Calculated properties

With r2SCAN, we obtain for an O vacancy decorated with NH near the interface of amorphous La₂O₃ on amorphous SiO₂ (1.8 Å into the amorphous La2O3 from interface 1) (remark: one site in one model; the glass itself may hold the carrier; the passivant doesn't stay bonded at the defect; its depth differs with its charge; the same calculation in HSE06 missed its lab check) a transition level above valence band of amorphous La2O3 (0/-2) of 3.21 eV.